α-Al2O3, N_{O}–Va_{O} center, total magnetization (μB): 1 for q = +2, 0 for q = +1, metastable minimum for q = +1 / hybrid DFT (HSE06) (remark: such values missed their lab check) / relaxation energy (charge +2, from the geometry of charge +1) 1.51 eV / Huang Rhys factor (charge +2, from the geometry of charge +1) 23 / effective phonon energy (charge +2, along the +2/+1 configuration coordinate) 58 meV / relaxation energy (charge +1, from the geometry of charge +2) 1.58 eV / Huang Rhys factor (charge +1, from the geometry of charge +2) 22 / effective phonon energy (charge +1, along the +2/+1 configuration coordinate) 64 meV
wurtzite AlN in P6_3mc, Va_{Al}–Va_{N} center, total magnetization (μB): 1 for q = +3, 0 for q = +2, metastable minimum for q = +2 / DD-r2SCAN (remark: the spin is unsure; may be a broken-symmetry spin state; such values missed their lab check) / relaxation energy (charge +3, from the geometry of charge +2) 0.85 eV / Huang Rhys factor (charge +3, from the geometry of charge +2) 14 / effective phonon energy (charge +3, along the +3/+2 configuration coordinate) 54 meV / relaxation energy (charge +2, from the geometry of charge +3) 0.70 eV / Huang Rhys factor (charge +2, from the geometry of charge +3) 11 / effective phonon energy (charge +2, along the +3/+2 configuration coordinate) 54 meV
bixbyite Y2O3, vanadium on the yttrium site, Y site surrounded by 6 O atoms averaging 2.28 Å away, m_tot(q = +3) = 1 μB, m_tot(q = +2) = 0 μB / HISS (remark: such values missed their lab check) / relaxation energy (charge +3, from the geometry of charge +2) 1.41 eV / Huang Rhys factor (charge +3, from the geometry of charge +2) 40 / effective phonon energy (charge +3, along the +3/+2 configuration coordinate) 31 meV / relaxation energy (charge +2, from the geometry of charge +3) 1.47 eV / Huang Rhys factor (charge +2, from the geometry of charge +3) 41 / effective phonon energy (charge +2, along the +3/+2 configuration coordinate) 31 meV
rutile GeO2 in P4_2/mnm, Zn_{Ge} center, total magnetization (μB): 2 for q = 0, 1 for q = -1, metastable minimum for q = 0 / DD-r2SCAN (remark: a lower electronic state was found; from an extrapolated curve; such values missed their lab check) / relaxation energy (charge 0, from the geometry of charge -1) 1.86 eV / Huang Rhys factor (charge 0, from the geometry of charge -1) 48
β-Ga2O3 in C2/m, S on O's site, on the O site with 3 Ga neighbours at a mean 1.91 Å, net spin 0 μB at charge +2 and 1 μB at charge +1 / DD-r2SCAN (remark: a lower electronic state was found; one charge is never the lowest (negative U); from an extrapolated curve; such values missed their lab check) / relaxation energy (charge +1, from the geometry of charge +2) 2.83 eV
cubic TiSrO3, Mo_{i} center / DD-RSH-CAM (remark: a lower state may be missing; this method missed its lab check on levels) / relaxation energy (hole capture at charge +4) 1.05 eV / mean phonon energy (hole capture at charge +4) 77 meV / lower bound on the Huang Rhys factor (hole capture at charge +4) 13.6 / classical barrier to nonradiative capture (hole capture at charge +4) 0.29 eV / emission peak if radiative (hole capture at charge +4) 1.11 eV
zinc-blende InP in F-43m, Ni_{In} center, total magnetic moment 3 μB for q = 0 and 2 μB for q = -1 / hybrid DFT (HSE06) (remark: such values missed their lab check) / relaxation energy (charge 0, from the geometry of charge -1) 0.16 eV / Huang Rhys factor (charge 0, from the geometry of charge -1) 9.1 / effective phonon energy (charge 0, along the 0/-1 configuration coordinate) 16 meV / relaxation energy (charge -1, from the geometry of charge 0) 0.18 eV / Huang Rhys factor (charge -1, from the geometry of charge 0) 9.9 / effective phonon energy (charge -1, along the 0/-1 configuration coordinate) 17 meV
diamond cubic Si in Fd-3m, Zn_{Si}–Cr_{i} center, total magnetic moment 4 μB for q = 0 and 5 μB for q = -1 / hybrid DFT (HSE06) (remark: such values missed their lab check) / relaxation energy (charge 0, from the geometry of charge -1) 0.09 eV / Huang Rhys factor (charge 0, from the geometry of charge -1) 4.4 / effective phonon energy (charge 0, along the 0/-1 configuration coordinate) 20 meV / relaxation energy (charge -1, from the geometry of charge 0) 0.09 eV / Huang Rhys factor (charge -1, from the geometry of charge 0) 4.4 / effective phonon energy (charge -1, along the 0/-1 configuration coordinate) 20 meV
HfO2 in Pca21, W on Hf's site, net spin 1 μB at charge +1 and 2 μB at charge 0 / DD-r2SCAN (remark: such values missed their lab check) / relaxation energy (charge +1, from the geometry of charge 0) 0.98 eV / Huang Rhys factor (charge +1, from the geometry of charge 0) 18 / effective phonon energy (charge +1, along the +1/0 configuration coordinate) 46 meV / relaxation energy (charge 0, from the geometry of charge +1) 1.00 eV / Huang Rhys factor (charge 0, from the geometry of charge +1) 19 / effective phonon energy (charge 0, along the +1/0 configuration coordinate) 45 meV
quartz (SiO2) in P3_221, Ga_{Si}–Zr_{Si} center, total magnetization (μB): 2 for q = +1, 1 for q = 0, metastable minimum for q = +1 / DD-r2SCAN (remark: the same atoms are lower as another defect; such values missed their lab check) / relaxation energy (charge +1, from the geometry of charge 0) 1.46 eV / Huang Rhys factor (charge +1, from the geometry of charge 0) 45 / effective phonon energy (charge +1, along the +1/0 configuration coordinate) 27 meV / relaxation energy (charge 0, from the geometry of charge +1) 1.64 eV / Huang Rhys factor (charge 0, from the geometry of charge +1) 43 / effective phonon energy (charge 0, along the +1/0 configuration coordinate) 32 meV
wurtzite GaN in P63mc, vacancy of Ga next to interstitial F, net spin 0 μB at charge -2 and 1 μB at charge -3 / DFT (r2SCAN) (remark: a lower electronic state was found; one charge is never the lowest (negative U); from an extrapolated curve; such values missed their lab check) / relaxation energy (charge -3, from the geometry of charge -2) 3.60 eV
ZnTe in F-43m, Ge_{Zn} center, total magnetic moment 0 μB for q = +2 and 1 μB for q = +1 / HISS (remark: such values missed their lab check) / relaxation energy (charge +2, from the geometry of charge +1) 0.35 eV / Huang Rhys factor (charge +2, from the geometry of charge +1) 21 / effective phonon energy (charge +2, along the +2/+1 configuration coordinate) 16 meV / relaxation energy (charge +1, from the geometry of charge +2) 0.38 eV / Huang Rhys factor (charge +1, from the geometry of charge +2) 24 / effective phonon energy (charge +1, along the +2/+1 configuration coordinate) 15 meV
zinc-blende GaSb, As_{Ga} center / r2SCAN+rVV10 with HSE06 band edges (remark: an unsure finite-size correction; unreliable, as a larger cell changes the relaxation energy greatly) / relaxation energy (electron capture at charge +1) 0.12 eV
rutile SnO2 in P42/mnm, Cd on Sn's site, net spin 1 μB at charge -1 and 0 μB at charge -2 / hybrid DFT (HSE06) (remark: such values missed their lab check) / relaxation energy (charge -1, from the geometry of charge -2) 0.61 eV / Huang Rhys factor (charge -1, from the geometry of charge -2) 12 / effective phonon energy (charge -1, along the -1/-2 configuration coordinate) 39 meV / relaxation energy (charge -2, from the geometry of charge -1) 0.66 eV / Huang Rhys factor (charge -2, from the geometry of charge -1) 13 / effective phonon energy (charge -2, along the -1/-2 configuration coordinate) 42 meV
A-type La2O3, Co_{La} center, total magnetic moment 4 μB for q = 0 and 3 μB for q = -1 / HISS (remark: such values missed their lab check) / relaxation energy (charge 0, from the geometry of charge -1) 1.41 eV / Huang Rhys factor (charge 0, from the geometry of charge -1) 30 / effective phonon energy (charge 0, along the 0/-1 configuration coordinate) 44 meV / relaxation energy (charge -1, from the geometry of charge 0) 1.38 eV / Huang Rhys factor (charge -1, from the geometry of charge 0) 33 / effective phonon energy (charge -1, along the 0/-1 configuration coordinate) 39 meV
ZrHfO4 in Pc, Ti_{Hf} center, total magnetic moment 1 μB for q = -1 and 2 μB for q = -2 / hybrid DFT (HSE06) (remark: such values missed their lab check) / relaxation energy (charge -1, from the geometry of charge -2) 0.94 eV / Huang Rhys factor (charge -1, from the geometry of charge -2) 15 / effective phonon energy (charge -1, along the -1/-2 configuration coordinate) 54 meV / relaxation energy (charge -2, from the geometry of charge -1) 0.83 eV / Huang Rhys factor (charge -2, from the geometry of charge -1) 15 / effective phonon energy (charge -2, along the -1/-2 configuration coordinate) 49 meV
beta-Si3N4, Va_{N}–H_{i} center, N site surrounded by 3 Si atoms averaging 1.74 Å away, m_tot(q = -2) = 0 μB, m_tot(q = -3) = 1 μB / hybrid DFT (HSE06) (remark: such values missed their lab check) / relaxation energy (charge -2, from the geometry of charge -3) 1.14 eV / Huang Rhys factor (charge -2, from the geometry of charge -3) 21 / effective phonon energy (charge -2, along the -2/-3 configuration coordinate) 48 meV / relaxation energy (charge -3, from the geometry of charge -2) 0.96 eV / Huang Rhys factor (charge -3, from the geometry of charge -2) 18 / effective phonon energy (charge -3, along the -2/-3 configuration coordinate) 45 meV
diamond-cubic Ge in Fd-3m, P_{Ge}–Va_{Ge} center, total magnetic moment 1 μB for q = 0 and 0 μB for q = -1 / HISS (remark: the spin is unsure; a lower electronic state was found; such values missed their lab check) / relaxation energy (charge 0, from the geometry of charge -1) 0.20 eV / Huang Rhys factor (charge 0, from the geometry of charge -1) 17 / effective phonon energy (charge 0, along the 0/-1 configuration coordinate) 12 meV / relaxation energy (charge -1, from the geometry of charge 0) 0.24 eV / Huang Rhys factor (charge -1, from the geometry of charge 0) 17 / effective phonon energy (charge -1, along the 0/-1 configuration coordinate) 14 meV
Si2N2O in Cmc21, O on N's site, net spin 0 μB at charge +1 and 1 μB at charge 0 / hybrid DFT (HSE06) (remark: one charge is never the lowest (negative U); such values missed their lab check) / relaxation energy (charge +1, from the geometry of charge 0) 3.00 eV
4H-SiC, O_{C}–Va_{C} center, C(h) and C(k) sites, total magnetization 0 μ_B (q = +2) and 1 μ_B (q = +1) / HISS (remark: such values missed their lab check) / relaxation energy (charge +2, from the geometry of charge +1) 0.61 eV / Huang Rhys factor (charge +2, from the geometry of charge +1) 14 / effective phonon energy (charge +2, along the +2/+1 configuration coordinate) 41 meV / relaxation energy (charge +1, from the geometry of charge +2) 0.63 eV / Huang Rhys factor (charge +1, from the geometry of charge +2) 13 / effective phonon energy (charge +1, along the +2/+1 configuration coordinate) 44 meV
monoclinic ZrO2, Be_{Zr} center, total magnetization (μB): 0 for q = 0, 1 for q = -1, metastable minimum for q = 0 / DFT (r2SCAN) (remark: it has rearranged away from the named sites; the same atoms are lower as another defect; one charge is never the lowest (negative U); from an extrapolated curve; such values missed their lab check) / relaxation energy (charge 0, from the geometry of charge -1) 1.16 eV / Huang Rhys factor (charge 0, from the geometry of charge -1) 19 / relaxation energy (charge -1, from the geometry of charge 0) 3.99 eV / Huang Rhys factor (charge -1, from the geometry of charge 0) 110
wurtzite ZnO, Sn_{Zn} center, total magnetic moment 0 μB for q = +2 and 1 μB for q = +1 / DD-r2SCAN (remark: from an extrapolated curve; such values missed their lab check) / relaxation energy (charge +1, from the geometry of charge +2) 0.41 eV / Huang Rhys factor (charge +1, from the geometry of charge +2) 9.4
cubic GaAs, Ir_{Ga} center, total magnetic moment 1 μB for q = +1 and 2 μB for q = 0 / hybrid DFT (HSE06) (remark: the spin is unsure; such values missed their lab check) / relaxation energy (charge +1, from the geometry of charge 0) 0.14 eV / Huang Rhys factor (charge +1, from the geometry of charge 0) 11 / effective phonon energy (charge +1, along the +1/0 configuration coordinate) 13 meV / relaxation energy (charge 0, from the geometry of charge +1) 0.15 eV / Huang Rhys factor (charge 0, from the geometry of charge +1) 10 / effective phonon energy (charge 0, along the +1/0 configuration coordinate) 13 meV
zinc-blende ZnSe in F-43m, interstitial H, net spin 1 μB at charge 0 and 0 μB at charge -1 / DD-r2SCAN (remark: one charge is never the lowest (negative U); such values missed their lab check) / relaxation energy (charge 0, from the geometry of charge -1) 0.89 eV / relaxation energy (charge -1, from the geometry of charge 0) 1.09 eV
ZnGaInO4 in P2/m, Li_{Zn}–N_{O} center, cation-ordered structure, O site coordinated by 2 Ga + 2 Zn (mean distance 2.03 Å), total magnetic moment 1 μB for q = +1 and 0 μB for q = 0 / DD-r2SCAN (remark: one charge is never the lowest (negative U); such values missed their lab check) / relaxation energy (charge +1, from the geometry of charge 0) 1.46 eV / Huang Rhys factor (charge +1, from the geometry of charge 0) 41 / effective phonon energy (charge +1, along the +1/0 configuration coordinate) 32 meV / relaxation energy (charge 0, from the geometry of charge +1) 1.62 eV / Huang Rhys factor (charge 0, from the geometry of charge +1) 44 / effective phonon energy (charge 0, along the +1/0 configuration coordinate) 34 meV
zinc-blende BAs, Cu-for-B substitution, total spin moment of 2 μB in the 0 charge state and 1 μB in the -1 charge state / HISS (remark: the spin is unsure; such values missed their lab check) / relaxation energy (charge 0, from the geometry of charge -1) 0.13 eV / Huang Rhys factor (charge 0, from the geometry of charge -1) 6.1 / effective phonon energy (charge 0, along the 0/-1 configuration coordinate) 21 meV / relaxation energy (charge -1, from the geometry of charge 0) 0.13 eV / Huang Rhys factor (charge -1, from the geometry of charge 0) 6.2 / effective phonon energy (charge -1, along the 0/-1 configuration coordinate) 21 meV
sphalerite-type CdTe, Ru_{Cd} center, total magnetization (μB): 1 for q = +1, 2 for q = 0, metastable minimum for q = 0 / DFT (r2SCAN) (remark: such values missed their lab check) / relaxation energy (charge +1, from the geometry of charge 0) 0.23 eV / Huang Rhys factor (charge +1, from the geometry of charge 0) 35 / effective phonon energy (charge +1, along the +1/0 configuration coordinate) 6 meV / relaxation energy (charge 0, from the geometry of charge +1) 0.23 eV / Huang Rhys factor (charge 0, from the geometry of charge +1) 34 / effective phonon energy (charge 0, along the +1/0 configuration coordinate) 6 meV
cubic diamond (C), Mn substitutional, total spin moment of 1 μB in the 0 charge state and 0 μB in the -1 charge state / hybrid DFT (HSE06) (remark: such values missed their lab check) / relaxation energy (charge 0, from the geometry of charge -1) 0.03 eV / Huang Rhys factor (charge 0, from the geometry of charge -1) 0.31 / effective phonon energy (charge 0, along the 0/-1 configuration coordinate) 95 meV / relaxation energy (charge -1, from the geometry of charge 0) 0.03 eV / Huang Rhys factor (charge -1, from the geometry of charge 0) 0.32 / effective phonon energy (charge -1, along the 0/-1 configuration coordinate) 97 meV
bixbyite In2O3 in Ia-3, Zn on In's site next to interstitial H, on the In site with 6 O neighbours at a mean 2.19 Å, net spin 1 μB at charge +1 and 0 μB at charge 0, in a metastable form at charge +1 / DFT (r2SCAN) (remark: from an extrapolated curve; such values missed their lab check) / relaxation energy (charge +1, from the geometry of charge 0) 0.39 eV / Huang Rhys factor (charge +1, from the geometry of charge 0) 8.6
zinc-blende ZnS, N_{S} center, total magnetic moment 1 μB for q = 0 and 0 μB for q = -1 / HISS (remark: from an extrapolated curve; such values missed their lab check) / relaxation energy (charge 0, from the geometry of charge -1) 0.77 eV
anatase TiO2, Cr_{Ti} center, total magnetic moment 1 μB for q = +3 and 2 μB for q = +2 / hybrid DFT (HSE06) (remark: the same atoms are lower as another defect; the spin is unsure; such values missed their lab check) / relaxation energy (charge +3, from the geometry of charge +2) 1.02 eV / Huang Rhys factor (charge +3, from the geometry of charge +2) 27 / effective phonon energy (charge +3, along the +3/+2 configuration coordinate) 32 meV / relaxation energy (charge +2, from the geometry of charge +3) 1.23 eV / Huang Rhys factor (charge +2, from the geometry of charge +3) 35 / effective phonon energy (charge +2, along the +3/+2 configuration coordinate) 30 meV
B1 MgO, Fe_{Mg} center, total magnetic moment 4 μB for q = 0 and 3 μB for q = -1 / HISS (remark: such values missed their lab check) / relaxation energy (charge 0, from the geometry of charge -1) 1.31 eV / Huang Rhys factor (charge 0, from the geometry of charge -1) 17 / effective phonon energy (charge 0, along the 0/-1 configuration coordinate) 73 meV / relaxation energy (charge -1, from the geometry of charge 0) 1.30 eV / Huang Rhys factor (charge -1, from the geometry of charge 0) 17 / effective phonon energy (charge -1, along the 0/-1 configuration coordinate) 72 meV